First-principles data

Au4InSn2 (Pbam), (010) surface, 10.4 Å film; LDA; density of states within about 0.2 eV of the Fermi level: 0.331 states/eV per atom